Task: estimate the r2SCAN result for Pd2PtAu in P4/mmm.
Answer: net magnetic moment μ 0.24 Bohr magnetons per atom

Task: estimate the r²SCAN+U result for SrCuPuO5 in C2/c.
Answer: net magnetic moment μ 0.00 Bohr magnetons per atom

Q: What does r2SCAN give for BaFeOsP2 in I-4m2?
A: The net magnetic moment μ is 0.00 Bohr magnetons per atom.

Q: What does r2SCAN give for La10Ge3Bi3 in P-62m?
A: The net magnetic moment μ is 0.30 Bohr magnetons per atom.

Q: What does r2SCAN give for TiTa2Mo in P4/mmm?
A: The net magnetic moment μ is 0.00 Bohr magnetons per atom.

Task: estimate the r²SCAN+U result for K2PuW3O12 in R-3m.
Answer: net magnetic moment μ 0.00 Bohr magnetons per atom

Task: estimate the r²SCAN+U result for Li4GeV2SiO10 in P-4m2.
Answer: net magnetic moment μ 0.00 Bohr magnetons per atom

Q: What does r²SCAN+U give for Li3CrV4O8 in C2/m?
A: The net magnetic moment μ is 0.19 Bohr magnetons per atom.

Task: estimate the r2SCAN result for EuPtIn4 in Cmcm.
Answer: net magnetic moment μ 0.00 Bohr magnetons per atom

Task: estimate the r²SCAN+rVV10 result for CsLuMnS3 in Cmcm.
Answer: net magnetic moment μ 0.00 Bohr magnetons per atom

Task: estimate the r2SCAN result for SrCuP2O7 in P2_1/c.
Answer: net magnetic moment μ 0.00 Bohr magnetons per atom

Q: What does r²SCAN+rVV10 give for NaRuBr6 in P4_2/m?
A: The net magnetic moment μ is 0.00 Bohr magnetons per atom.

Task: estimate the r²SCAN+U+rVV10 result for Co2(TeO3)Cl2 in P2_1/m.
Answer: net magnetic moment μ 0.00 Bohr magnetons per atom

Task: estimate the r2SCAN result for K2Pt3US6 in Fmmm.
Answer: net magnetic moment μ 0.17 Bohr magnetons per atom

Q: What does r2SCAN give for Co2FeSi in P4/mmm?
A: The net magnetic moment μ is 1.46 Bohr magnetons per atom.
As measured, Co2FeSi (full Heusler, Fm-3m) has a saturation moment per atom of 1.48 μB.

Q: What does r2SCAN give for LaRh3Cu2 in P6/mmm?
A: The net magnetic moment μ is 0.00 Bohr magnetons per atom.

Task: estimate the r²SCAN+U result for Co3OF5 in Pm.
Answer: net magnetic moment μ 0.00 Bohr magnetons per atom

Q: What does r2SCAN give for Ni8N in Fm-3m?
A: The net magnetic moment μ is 0.39 Bohr magnetons per atom.

Task: estimate the r2SCAN result for HfTaFe2 in Fm-3m.
Answer: net magnetic moment μ 0.00 Bohr magnetons per atom

Q: What does r²SCAN+U give for CaPuBr6 in R-3?
A: The net magnetic moment μ is 0.50 Bohr magnetons per atom.

Task: estimate the r²SCAN+U+rVV10 result for FeHBr4 in Cc.
Answer: net magnetic moment μ 0.00 Bohr magnetons per atom

Q: What does r2SCAN give for La2CoIr3Ge4 in P-4m2?
A: The net magnetic moment μ is 0.00 Bohr magnetons per atom.

Q: What does r²SCAN+U give for Sr12Mn6O23 in P-1?
A: The net magnetic moment μ is 0.15 Bohr magnetons per atom.

Q: What does r2SCAN give for Yb2P2O7 in C2/m?
A: The net magnetic moment μ is 0.00 Bohr magnetons per atom.

Q: What does r2SCAN give for Fe3Co7 in C2/m?
A: The net magnetic moment μ is 2.20 Bohr magnetons per atom.

Q: What does r²SCAN+rVV10 give for Li2NpSnBr8 in P-1?
A: The net magnetic moment μ is 0.25 Bohr magnetons per atom.

Q: What does r2SCAN give for Bi6CrO12 in R-3?
A: The net magnetic moment μ is 0.00 Bohr magnetons per atom.

Q: What does r²SCAN+U give for Li4FeSiO6 in C2?
A: The net magnetic moment μ is 0.00 Bohr magnetons per atom.

Q: What does r²SCAN+rVV10 give for SrNiSb in P63/mmc?
A: The net magnetic moment μ is 0.09 Bohr magnetons per atom.

Q: What does r²SCAN+U give for Ba2V3O8(OH) in P2_1/m?
A: The net magnetic moment μ is 0.00 Bohr magnetons per atom.

Task: estimate the r²SCAN+U result for K2BaNpF8 in I-4m2.
Answer: net magnetic moment μ 0.25 Bohr magnetons per atom

Task: estimate the r2SCAN result for Zr3Co8Al in P3m1.
Answer: net magnetic moment μ 0.00 Bohr magnetons per atom